{"formula": "Bi2O2S (bismuth oxysulfide)", "sg": "Pnnm", "case": "+1% (100) biaxial strain", "xc": "PBEsol", "average electron effective mass [m0]": 0.18}
{"formula": "thortveitite-type lutetium pyrosilicate", "xc": "PBEsol", "average electron effective mass [m0]": 0.46}
{"formula": "BaMg2Si2O7", "sg": "C2/c", "case": "-1% strain applied along the [100] axis", "xc": "r2SCAN", "average electron effective mass [m0]": 0.43}
{"formula": "K2Sn4SeS7", "sg": "P1", "case": "+2% (010) biaxial strain", "xc": "PBEsol", "average electron effective mass [m0]": 0.79}
{"formula": "Na3VSe4", "sg": "Immm", "xc": "r2SCAN", "average electron effective mass [m0]": 1.56}
{"formula": "GaSbSe", "sg": "Cm", "case": "under an applied pressure of 2 GPa", "xc": "r²SCAN+rVV10", "average electron effective mass [m0]": 0.53}
{"formula": "Ag3Zn2F7", "sg": "I4/mmm", "case": "under an applied pressure of 4 GPa", "xc": "PBEsol", "average electron effective mass [m0]": 0.39}
{"formula": "LiAg2TaSe4", "sg": "I-4", "case": "-4.5% strain applied along the [100] axis", "xc": "PBEsol", "remark": "doubtful", "average electron effective mass [m0]": 0.73}
{"formula": "Cu2MnSiSSe3", "sg": "Cm", "xc": "TASK", "average electron effective mass [m0]": 1.63}
{"formula": "Zn5CdGeO8", "sg": "Immm", "xc": "PBEsol+D3(BJ)", "average electron effective mass [m0]": 0.21}
{"formula": "Pb4Te2SSe", "sg": "Cm", "xc": "sX-LDA", "average electron effective mass [m0]": 0.42}
{"formula": "MgGeTeO6", "sg": "P312", "xc": "r2SCAN", "average electron effective mass [m0]": 0.38}
{"formula": "In4AlP4Sb", "sg": "Imm2", "case": "under an applied pressure of 1 GPa", "xc": "r2SCAN", "average electron effective mass [m0]": 0.10}
{"formula": "C6FI2N3O6", "sg": "C2", "case": "under an applied pressure of 1 GPa", "xc": "r²SCAN+D4", "remark": "doubtful", "average electron effective mass [m0]": 4.21}
{"formula": "CdGeZn2O4", "sg": "P2/m", "xc": "PBEsol", "average electron effective mass [m0]": 0.48}
{"formula": "Cs4Au2SbP", "sg": "Amm2", "xc": "PBEsol", "average electron effective mass [m0]": 0.44}